Computed values

With r2SCAN+rVV10, we obtain for a polar orthorhombic Hf₀.₅Zr₀.₅O₂(111) thin film (space group Pca2_1) with iridium (111) top and bottom electrodes shorted together (6 cation planes thick, ordered alloy, fcc Ir strained to fit the film, abrupt single-domain model, polarization counted from cubic fluorite, with 1/2 O added and 1/2 H added for each outermost cation at its top interface, polarized toward the top interface, at the interface that the polarization points away from) (remark: not checked against measurements) an interfacial Zr–Ir contact density (Zr in the film, Ir in the electrode) of 13.3 per nm², a minimum distance between Zr in the film and Ir in the electrode of 3.06 Å and a mean separation of film Zr and electrode Ir atoms in contact across the interface of 3.41 Å.
With r2SCAN+rVV10, we obtain for a shorted capacitor of monoclinic (P21/c) ZrO₂ (001) between O-ended IrO₂(100) electrodes (8 cation planes thick, clamped to the polar phase's lattice, twofold axis a along the polar phase's long axis, rutile IrO2 strained to fit the film, single domain, at the narrower of its two interfaces) (remark: not checked against measurements; an electrode reconstructed; the film reconstructed here) an interfacial Zr–Ir contact density (Zr in the film, Ir in the electrode) of 13.8 per nm², a minimum distance between Zr in the film and Ir in the electrode of 2.75 Å and a mean separation of film Zr and electrode Ir atoms in contact across the interface of 3.30 Å.